Within HSE06, perovskite NaSbO3 (Pnma) is found to have a calculated least direct gap of 3.02 eV. As measured, NaSbO3 (ilmenite, R-3) has a band gap of 3.6 eV.